DFT results

[DFT-r2SCAN] an O vacancy holding one H in amorphous InGaZnO4 of low density (5.53 g/cm³), Fermi level at the conduction band minimum, against ½O2 and ½H2 (remark: a learned potential made the glass; not checked against measurements): standard deviation over sites of the formation energy (charge +1) = 0.39 eV